Computed values

H3O⁺-assisted aqueous hydrolysis of the Zr-O bond in the Zr silicate cluster Zr(OSiH3)2(OH)-OSiH3, extra explicit H2O: 3, etchant: 1 mol/L, reaction type: hydrolysis by r2SCAN-D4/SMD//B3LYP-D4 (remark: this method missed its lab check; includes the metal's uptake of water; the metal may hold too few waters; forms with a further bridge, which can be much lower, were left out) => Gibbs free energy of association of the separated reactants into the reactant complex at 25 °C -44.1 kJ mol⁻¹, Gibbs energy of activation Δ‡G from separated reactants (zirconium–oxygen bond cleavage, T = 25 °C) 5.9 kJ mol⁻¹, Gibbs free energy change from the separated reactants to the product complex at 25 °C -14.0 kJ mol⁻¹
aqueous cleavage of the Si-C bond of Si(OH)2F-CH2SiH3 (a cluster model of SiC or SiCO) by HF with H3O⁺, microsolvated by 3 additional H2O, c(preassociated etchant) = 1 mol/L, associative path by ωB97M-V/C-PCM//B3LYP-D4 (remark: this method missed its lab check) => Gibbs free energy of association of the separated reactants into the reactant complex at 25 °C 29.2 kJ mol⁻¹, Gibbs free energy of the first transition state (Si-F bond formation and H transfer) relative to the separated reactants at 25 °C 60.5 kJ mol⁻¹, ΔG(INT) vs. separated reactants (adduct, 25 °C) 48.1 kJ mol⁻¹, free energy of the second transition state (Si–C bond breaking and hydrogen transfer) relative to the isolated reactants at 25 °C 152.8 kJ mol⁻¹, Gibbs free energy change from the separated reactants to the product complex at 25 °C -58.1 kJ mol⁻¹
aqueous H2O2 oxidation, with HF participating, of the Si–Ge bond in a cluster mimicking SiGe (Si(GeH3)3-GeH3), one-step oxidation by 1 molar preassociated etchant with 3 added explicit waters by ωB97M-V/C-PCM//B3LYP-D4 (remark: this method missed its lab check) => Gibbs free energy of association of the separated reactants into the reactant complex at 25 °C 42.4 kJ mol⁻¹, G_TS − G_reactants (separated reactants) for forming Si-O and Ge-O, breaking Si-Ge and O-O and transferring 4 H, at 25 °C 156.3 kJ mol⁻¹, Gibbs free energy change from the separated reactants to the product complex at 25 °C -370.7 kJ mol⁻¹
aqueous-phase Si–N bond breaking by HF in silicon nitride modeled by the SiF3-NHSiH3 cluster, 1 M etchant, 6 more waters treated explicitly, associative channel by LC-ωPBE-D3(BJ)/SMD//B3LYP-D4 (remark: this method missed its lab check) => Gibbs free energy of association of the separated reactants into the reactant complex at 25 °C 35.1 kJ mol⁻¹, Gibbs free energy of the first transition state (Si-F bond formation and H transfer) relative to the separated reactants at 25 °C 38.9 kJ mol⁻¹, free energy of intermediate 1 (adduct) at 25 °C with respect to the separated reactants -6.6 kJ mol⁻¹, Gibbs energy ΔG of transition state 2 (transfer of hydrogen) relative to the infinitely separated reactants at 25 °C -1.7 kJ mol⁻¹, G_rel of intermediate 2 (adduct, 25 °C, reference: reactants at infinite separation) -17.0 kJ mol⁻¹, Gibbs energy ΔG of transition state 3 (silicon–oxygen bond formation) at 25 °C with respect to the reactants at infinite separation 2.5 kJ mol⁻¹
aqueous Si–Ge hydrolysis (cluster: Si(GeH3)3-GeH3, model for: SiGe, reagent: H2O, assisting species: H3PO4), 1 M etchant, +3 explicit H2O, direct reaction, no adduct formed by r2SCAN-D4/SMD//B3LYP-D4 (remark: this method missed its lab check) => Gibbs free energy of association of the separated reactants into the reactant complex at 25 °C 38.0 kJ mol⁻¹, Gibbs energy with respect to the infinitely separated reactants of the intermediate with the bond cleaved and a new group attached to the centre at 25 °C 120.5 kJ mol⁻¹, Gibbs energy ΔG at 25 °C of transition state 2 (2 hydrogen transfers) referenced to infinitely separated reactants 116.8 kJ mol⁻¹, Gibbs free energy change from the separated reactants to the product complex at 25 °C 5.1 kJ mol⁻¹
the aqueous cleavage of the Si-Ge bond of Si(GeH3)(OH)2-GeH3 (a cluster model of SiGe) by water, 6 further explicit waters, in pure water, associative path by LC-ωPBE-D3(BJ)/SMD//B3LYP-D4 (remark: this method missed its lab check) => Gibbs free energy of association of the separated reactants into the reactant complex at 25 °C 11.6 kJ mol⁻¹, activation free energy from the separated reactants to the first transition state (Si–O bond formation) at 25 °C 63.4 kJ mol⁻¹, free energy of intermediate 1 (adduct) at 25 °C with respect to the separated reactants 56.5 kJ mol⁻¹, Gibbs energy of the Si–Ge cleavage/H-transfer transition state TS2 at 25 °C relative to the reactants at infinite separation 84.2 kJ mol⁻¹, relative free energy of the bond-cleaved second intermediate bearing a new group on its center (25 °C, sum of isolated reactants set to zero) 60.2 kJ mol⁻¹, Gibbs free energy change from the separated reactants to the product complex at 25 °C -79.2 kJ mol⁻¹
hydrolysis of the Si-H bond of SiH(GeH3)(OH)-H (SiGe cluster model) in water, associative pathway in pure water, 3 extra explicit H2O by r2SCAN-D4/SMD//B3LYP-D4 (remark: this method missed its lab check) => Gibbs free energy of association of the separated reactants into the reactant complex at 25 °C 11.6 kJ mol⁻¹, Gibbs energy change at 25 °C on going from the separated reactants to transition state 1 (Si-O formation accompanied by 2 H transfers) 71.1 kJ mol⁻¹, ΔG(INT) vs. separated reactants (adduct, 25 °C) 72.2 kJ mol⁻¹, free energy of the Si–H cleavage/H-transfer transition state TS2 at 25 °C relative to the reactants at infinite separation 79.9 kJ mol⁻¹, Gibbs free energy change from the separated reactants to the product complex at 25 °C -73.5 kJ mol⁻¹
wet chemical oxidation of the Si-Ge bond in SiGe (cluster model Si(GeH3)(OH)2-GeH3) by aqueous H2O2, 4 additional explicit water molecules, 1 M etchant, stepwise oxidation by ωB97M-V/C-PCM//B3LYP-D4 (remark: this method missed its lab check) => Gibbs free energy of association of the separated reactants into the reactant complex at 25 °C 14.3 kJ mol⁻¹, Gibbs free energy of the first transition state (Si-O bond formation and H transfer) relative to the separated reactants at 25 °C 70.1 kJ mol⁻¹, ΔG(INT) vs. separated reactants (adduct, 25 °C) 67.7 kJ mol⁻¹, relative free energy of TS2 with respect to the isolated reactants (Ge-O formation, Si-Ge and O-O bond cleavage, transfer of 2 H, at 25 °C) 83.3 kJ mol⁻¹, Gibbs free energy change from the separated reactants to the product complex at 25 °C -455.7 kJ mol⁻¹